DFT results

formula; symmetry; method; result
Bi3InSe6; P21/m; r2SCAN+rVV10 shifted to the HSE06 gap; "refractive index at 589 nm (at 27° from a) 4.32; refractive index at 589 nm (at 29° from c) 4.36; refractive index at 589 nm (along b) 4.74"
LiCu3MnS4; P-43m; r2SCAN; "mean Bader charge (Li) 0.89 e; mean Bader charge (Cu) 0.57 e; mean Bader charge (Mn) 1.14 e; mean Bader charge (S) -0.93 e"
Sc6MnGa5; Immm; r2SCAN; "mean Bader basin volume (Sc) 12.3 Å³; mean Bader basin volume (Mn) 22.3 Å³; mean Bader basin volume (Ga) 25.8 Å³"
NbZn3Al3; R-3m; r2SCAN; formation energy -0.20 eV per atom